Simulation summary

rev-vdW-DF2//r2SCAN+rVV10 run on bare W(110), reaction Mo(NtBu)2(NMe2)2 → Mo(NtBu)(NMe2)2* + NtBu* (Mo(NtBu)2(NMe2)2 = bis(tert-butylimido)bis(dimethylamido)molybdenum) at a full inhibitor layer of butanethiol (bound by BuSH → C4H9* + S* + ½ H2; 2.7 per nm²), 1.48 nm² cell (remark: not checked against measurements; from a constrained structure, not a true saddle; the inhibitors move aside, over an unknown barrier) finished: energy of the transition state with respect to the separated reactants = 1.67 eV, transition-state energy relative to the adsorbed state = 2.41 eV, ΔE_TS = E_TS(with inhibitor) − E_TS(without inhibitor), best site on each surface = 6.13 eV
rev-vdW-DF2//r2SCAN+rVV10 run on bare Ru(0001) slab, reaction AlMe3 → C3H8Al* + H* (by C-H scission; AlMe3 = trimethylaluminium) at a full inhibitor layer of acetic acid (bound by AcOH → C2H3O2* + ½ H2; 7.6 per nm²), less one molecule per cell,, in-plane cell area 1.57 nm² (remark: not checked against measurements; an unconfirmed saddle; the inhibitors move aside, over an unknown barrier) finished: energy of the transition state with respect to the separated reactants = -0.09 eV, transition-state energy relative to the adsorbed state = 0.46 eV, ΔE_TS = E_TS(with inhibitor) − E_TS(without inhibitor), best site on each surface = 1.20 eV
PBE0-D3(BJ) on r2SCAN+rVV10 geometries run on SiO2 (amorphous, densified), reaction Si-O + HF → Si-F + H-O of one molecule with one Si-O bond, one bond chosen as representative, 1.63 Å long, coordination 4 O at the attacked Si and 2 Si at the leaving O, angle at that O 148° (remark: barely checked against measurements; the glass is a bond-switching model; probably about 0.2 eV too low, to judge by coupled cluster on molecules) finished: transition state energy E_TS (referenced to the free gas and pristine glass) = 1.26 eV, activation energy relative to the molecule's lowest-energy state next to the bond = 0.43 eV
HSE06-D3(BJ)//r2SCAN+rVV10 run on non-crystalline Al2O3 with 7.2 surface OH groups per square nanometer, reaction [C4H9O3P]H* + MoCl5 → [C4H9O3P]MoCl4* + HCl at a full inhibitor layer of butylphosphonic acid (bound by BuPO3H2 + OH* → PC4H10O3* + H2O; 5.4 per nm²), in-plane cell area 1.11 nm² (remark: not checked against measurements; from a constrained structure, not a true saddle; one patch of a glass that a learned potential made; the reference layer relaxed to a lower form; the slab has a lower form; the true top may be higher) finished: energy of the transition state with respect to the separated reactants = 1.21 eV, transition-state energy relative to the adsorbed state = 1.82 eV
r2SCAN+rVV10 run on a-HfO2, reaction Hf-O + H2O → Hf-OH + H-O of one molecule with one Hf-O bond, one bond selected for low TS and product energies, r = 1.92 Å, CN(attacked Hf) = 7 O, CN(leaving O) = 2 Hf, angle at the leaving atom 113° (remark: barely checked against measurements; a learned potential made the glass; other bonds change too; probably about 0.2 eV too low, to judge by coupled cluster on molecules; the search is unsure in glasses with a metal; the attacked bond doesn't fully break) finished: transition state energy E_TS (referenced to the free gas and pristine glass) = -1.12 eV, activation energy relative to the molecule's lowest-energy state next to the bond = 0.21 eV
rev-vdW-DF2//r2SCAN+rVV10 run on NH2/NH-terminated amorphous Si3N4 (4.3 NH2/nm², 4.3 NH/nm²), reaction N-H* + MoF6 → N-MoF5* + HF at a full inhibitor layer of acetic acid (bound by AcOH + NH2* → C2H3O2* + NH3; 4.3 per nm²), less one molecule per cell,, in-plane cell area 1.16 nm² (remark: not checked against measurements; its edge-sharing tetrahedra may be unusually reactive; one patch of a glass that a learned potential made; the slab has a lower form) finished: energy of the transition state with respect to the separated reactants = 0.62 eV, transition-state energy relative to the adsorbed state = 1.15 eV, ΔE_TS = E_TS(with inhibitor) − E_TS(without inhibitor), best site on each surface = 1.00 eV, E(adsorbed products) − E(separated reactants) = -0.69 eV, energy of the separated products relative to the separated reactants = -0.26 eV
r2SCAN+rVV10 run on bare TiN(100), reaction Ru(tmm)(CO)3 → Ru(tmm)(CO)2* + CO* (Ru(tmm)(CO)3 = tricarbonyl(trimethylenemethane)ruthenium) at a full inhibitor layer of hexanethiol (bound by HexSH → C6H13S* + ½ H2; 5.6 per nm²), 1.78 nm² cell (remark: not checked against measurements; from a constrained structure, not a true saddle; other bonds change too) finished: energy of the transition state with respect to the separated reactants = 6.92 eV, ΔE_TS = E_TS(with inhibitor) − E_TS(without inhibitor), best site on each surface = 7.69 eV
rev-vdW-DF2//r2SCAN+rVV10 run on bare TiSi2 (C54) (001), reaction Hf(NEtMe)4 → C12H31HfN4* + H* (by C-H scission, with further changes of bonds; Hf(NEtMe)4 = tetrakis(ethylmethylamido)hafnium), in-plane cell area 1.57 nm² (remark: r2SCAN+rVV10 missed its lab check on barriers; other bonds change too; the slab has a lower form) finished: energy of the transition state with respect to the separated reactants = -1.93 eV